{"formula": "elpasolite YNaCs2F6", "xc": "r2SCAN0", "formation energy from the elements [eV per atom]": -3.67}
{"formula": "CrRbClF2", "sg": "Cmcm", "xc": "r2SCAN+U", "calculated energy gap [eV]": 2.36}
{"formula": "AcCs2Se2", "sg": "R-3m", "xc": "r2SCAN+rVV10", "formation energy from the elements [eV per atom]": -1.66}
{"formula": "SnNb2B", "sg": "P63/mmc", "xc": "DFT-r2SCAN", "formation energy from the elements [eV per atom]": -0.48}